compound	space group	case	theory	remark	result
CdIn₂Se₂Te₂	C2, #5	+3% strain along [100], no Poisson relaxation	SevenNet-l3i5 (machine-learned potential)	-	ΔE vs. the undeformed cell 4.448 meV per atom; applied uniaxial stress (σ > 0 for tension) 1.325 GPa
Ba₂LaNbO₆	C2/m, #12	(100) plane strained biaxially by +1%	PET-MAD-S 1.6 (machine-learned potential)	-	ΔE vs. the undeformed cell 2.489 meV per atom; average in-plane stress (σ_xx + σ_yy)/2 (tensile > 0) 2.470 GPa
tetradymite-type Sb₂SeTe₂	-	(0001) plane strained biaxially by +0.75%	MACE-MPA-0+D3(BJ) (machine-learned potential)	-	ΔE vs. the undeformed cell 0.551 meV per atom; average in-plane stress (σ_xx + σ_yy)/2 (tensile > 0) 0.391 GPa
SnGe₂Si₃N₈	Pm, #6	(001) plane strained biaxially by -1.2%	MACE-MPA-0 (machine-learned potential)	-	ΔE vs. the undeformed cell 3.079 meV per atom; average in-plane stress (σ_xx + σ_yy)/2 (tensile > 0) -3.437 GPa
Ba₃Ti₂SnO₉	Cmmm, #65	-2.4% [100] uniaxial strain	r2SCAN	-	ΔE vs. the undeformed cell 7.014 meV per atom; applied uniaxial stress (σ > 0 for tension) -7.176 GPa
LaLuAl₂O₆	I4̄2m, #121	+1% [110] uniaxial strain	PBE	-	ΔE vs. the undeformed cell 0.753 meV per atom; applied uniaxial stress (σ > 0 for tension) 2.220 GPa
NiSc	Pm3̄m, #221	(001) plane strained biaxially by -1.5%	r2SCAN	doubtful	ΔE vs. the undeformed cell 5.001 meV per atom
cubic barium zirconium oxide	Pm3̄m, #221	(111) plane strained biaxially by +1%	optB88-vdW	-	ΔE vs. the undeformed cell 2.864 meV per atom; average in-plane stress (σ_xx + σ_yy)/2 (tensile > 0) 2.983 GPa
HfTiO4	P21	-0.8% biaxial strain in the (001) plane	PBEsol	-	ΔE vs. the undeformed cell 1.927 meV per atom; average in-plane stress (σ_xx + σ_yy)/2 (tensile > 0) -3.436 GPa
MgZnCl₄	C2/m, #12	(100) plane strained biaxially by -1.6%	LDA	doubtful: it includes the strain energy of another functional's geometry	ΔE vs. the undeformed cell -4.472 meV per atom
InGe₂SbS₅	-	2D sheet, ε_biax = +3.6% in plane	r2SCAN	-	ΔE vs. the undeformed cell 21.64 meV per atom; avg. in-plane σ_2D (tension > 0) 6.320 N/m
HfSiC₂	P3m1, #156	+2.25% [11̄00]/[0001] shear strain	PET-OMat-S (machine-learned potential)	-	ΔE vs. the undeformed cell 0.466 meV per atom; σ_shear 0.426 GPa
Mg₅Zn₂O₇	R3̄m, #166	+4.5% [112̄0] uniaxial strain	SevenNet-l3i5 (machine-learned potential)	-	ΔE vs. the undeformed cell 12.57 meV per atom; applied uniaxial stress (σ > 0 for tension) 8.901 GPa
D023 hafnium trialuminide	I4/mmm, #139	(100) plane strained biaxially by +1.5%	PET-MAD-S 1.6 (machine-learned potential)	-	ΔE vs. the undeformed cell 4.666 meV per atom; average in-plane stress (σ_xx + σ_yy)/2 (tensile > 0) 2.982 GPa
carborundum	I4̄m2, #119	(001) plane strained biaxially by -2%	PBE+D3(BJ)-ATM	doubtful	ΔE vs. the undeformed cell 7.589 meV per atom
SnGeO4	P2/c	-3.6% biaxial strain in the (100) plane	rigid-ion Morse (force field)	-	ΔE vs. the undeformed cell 38.09 meV per atom; average in-plane stress (σ_xx + σ_yy)/2 (tensile > 0) -16.91 GPa